Calculated properties

compound	space group	method	result
AlAg3Y4	#25	r2SCAN meta-GGA	net magnetic moment μ 0.07 μB per atom
PuAgBaO5	#15	r2SCAN+U	absolute value of the spin moment μS at the Pu site (SOC included) 1.06 μ_B
Rh3HfSc2Si3	#38	r2SCAN meta-GGA	occupation n_3p per Si atom 3.0; EF-referenced center of mass of the occupied Si 3p partial DOS -3.48 eV
triiron aluminide	#123	r2SCAN meta-GGA	ε2 at 3 eV excluding the intraband (Drude) term 14; ε2 at 5 eV excluding the intraband (Drude) term 5.9
TiGaCuTe3	#11	r2SCAN+rVV10	ε2 at 0.5 eV excluding the intraband (Drude) term 13; ε2 at 0.75 eV excluding the intraband (Drude) term 16; ε2 at 1 eV excluding the intraband (Drude) term 13; ε2 at 1.25 eV excluding the intraband (Drude) term 15; ε2 at 1.5 eV excluding the intraband (Drude) term 19; ε2 at 2 eV excluding the intraband (Drude) term 21
BaSrPd2In4	Amm2	r2SCAN meta-GGA	absolute value of eQV_zz/h at the strontium nucleus 43.5 MHz; highest-frequency Sr NQR line 6.88 MHz
AlAgCa2	#123	r2SCAN meta-GGA	color coordinate L* 78; redness (a*) 3; b* value 8; CIELAB chroma C* 9
YBa2F8	#12	r2SCAN meta-GGA	heat of formation -3.85 eV/atom
Ga3Ti12Ge	#47	r2SCAN meta-GGA	mean atomic volume 16.2 Å³/atom
Hf2ScCaN4	#74	r2SCAN meta-GGA	C_abs/V of a small sphere in water (400–700 nm) 3.9 μm²/μm³; C_abs/V of a small sphere in water (700–1350 nm) 34 μm²/μm³
Sn3TeS8	#166	r2SCAN+rVV10	B/G 1.69; longitudinal sound velocity vL 3.74 km/s; transverse elastic wave velocity vt 2.15 km/s; average speed of sound 2.39 km/s; Debye temperature (ΘD) 248 K; minimum lattice thermal conductivity 0.54 W/mK
In9Mn2	#14	r2SCAN meta-GGA	mean atomic volume 23.6 Å³/atom
Mg2K6O5	#12	r2SCAN shifted to the HSE06 gap	refractive index n along [010] at λ = 589 nm 1.67; refractive index at 589 nm for light polarized at 41° to a 1.67; 589 nm refractive index for polarization 46° off the c-axis 1.73
BaSrAu2As2	P-3m1	r2SCAN+rVV10	occupation n_4p per As atom 4.4; EF-referenced center of mass of the occupied As 4p partial DOS -3.19 eV
Ba2GdAmO6	Fm-3m	r2SCAN meta-GGA	heat of formation -3.14 eV/atom
In2Mg4Sr3	#12	r2SCAN meta-GGA	ε2 at 0.5 eV excluding the intraband (Drude) term 62; ε2 at 0.75 eV excluding the intraband (Drude) term 64; ε2 at 1 eV excluding the intraband (Drude) term 44; ε2 at 1.25 eV excluding the intraband (Drude) term 26; ε2 at 1.5 eV excluding the intraband (Drude) term 20; ε2 at 2 eV excluding the intraband (Drude) term 9.1